Task: estimate the r²SCAN result for the (11-23) surface of MgSi10C10 (R3m) (remark: may be polar).
Answer: surface energy γ 3.07 J/m²

Q: What does r²SCAN give for a (001) slab of Ag2CdGeO4 (I-4, No. 82)?
A: The surface energy γ is 0.58 J/m².

Task: estimate the r²SCAN result for a (100) slab of Mn8InSn3S16 (Pmmm, No. 47).
Answer: surface energy γ 0.63 J/m²

Task: estimate the r²SCAN result for a (112) slab of InAlF4 (Cc, No. 9).
Answer: surface energy γ 0.40 J/m²

Task: estimate the r²SCAN+rVV10 result for a (110) slab of monoclinic zirconia.
Answer: surface energy γ 1.71 J/m²
Experimentally, ZrO2 (monoclinic, P21/c) has a mean surface energy of 2.9 J/m² (surface enthalpy, hydrated surface, averaged over facets, calorimetry on nanoparticles).

Task: estimate the r²SCAN result for a (110) slab of PdAuAl2 (Fm-3m, No. 225).
Answer: surface energy γ 0.92 J/m²

Q: What does r²SCAN give for the (107) surface of Li14Mg4Cd2ZnSi7Te28 (I-4) (remark: may be polar)?
A: The surface energy γ is 0.36 J/m².

Q: What does r²SCAN give for the (10-11) surface of IrSn (P-62m)?
A: The surface energy γ is 1.45 J/m².